| formula | space group | theory | calculated electronic band gap [eV] |
|---|---|---|---|
| Ca<sub>2</sub>ScSe<sub>3</sub> | Immm, #71 | r2SCAN+SOC | 0.00 |